Computed values

ordered Hf0.25Zr0.75P (space group Pm-3m) / r2SCAN / wavelength of the reflectance dip: 580 nm / reflectance at the local minimum of the reflection spectrum: 34 %
FeNF2 (space group C2/m) / r2SCAN+U+rVV10 / Js: 0.73 T
NbPdP2 (space group Pnma) / r2SCAN / electronic DOS at the Fermi energy: 0.22 per eV per atom
Nb2Co3Ir (space group P63/mmc) / r2SCAN / volume: 13.6 Å3/atom
Ag2Sc2GeO6 (space group C2/m) / r2SCAN / mean atoms-in-molecules (AIM) basin volume for Ag: 23.7 Å³ / mean atoms-in-molecules (AIM) basin volume for Sc: 8.5 Å³ / mean atoms-in-molecules (AIM) basin volume for Ge: 6.3 Å³ / mean atoms-in-molecules (AIM) basin volume for O: 13.9 Å³
Ba2Sr2Au3 (space group I213) / r2SCAN / Ba 5d partial density of states at the Fermi level per eV per Ba atom: 0.85 / Sr 4d partial density of states at the Fermi level per eV per Sr atom: 0.52 / Au 5d partial density of states at the Fermi level per eV per Au atom: 0.034
RbLaNb6Cl18 (space group R3) / r2SCAN+rVV10 / Vzz at the Rb nucleus: 0.98 ×10²¹ V/m² / asymmetry parameter of the electric field gradient at Rb: 0.00 / magnitude of e²qQ/h at the Rb site: 3.17 MHz / highest Rb NQR frequency: 1.58 MHz / Vzz at the La nucleus: -1.16 ×10²¹ V/m² / asymmetry parameter of the electric field gradient at La: 0.00
NaGaCl2F2 (space group Cmcm) / r2SCAN / Vzz at the F nucleus: 11.4 ×10²¹ V/m² / asymmetry parameter of the electric field gradient at F: 0.16
ordered Mg3In1.5Al0.5 (space group P-3m1) / r2SCAN / unscreened plasma frequency: 7.72 eV / Fermi-surface rms average of vF: 11.6 ×10⁵ m/s / product of electrical resistivity ρ and carrier mean free path λ: 10.2 ×10⁻¹⁶ Ω m² / lowest plasma frequency ωp: 6.93 eV / ωp,max: 8.09 eV / electrical resistivity times electron mean free path (ρ·λ) for transport along the best axis: 9.50 ×10⁻¹⁶ Ω m²
Rb3CaV2F9 (space group P-3m1) / HSE06 / magnitude of the largest V magnetic moment within atomic spheres: 2.27 Bohr magnetons
FeCm3O6 (space group Cmc21) / r2SCAN+U / volume: 14.6 Å3/atom
CuSiO3·H2O (space group R-3) / r2SCAN+U / Néel temperature: 12 K / TMF: 26 K / TCW: -17 K / bandwidth of spin-wave excitations: 15 meV / max. magnon speed: 5.2 km s⁻¹ / spin-wave velocity along the slowest direction: 2.2 km s⁻¹ [measured: Curie-Weiss temperature -70 K (dioptase, polycrystal, vibrating-sample magnetometer)]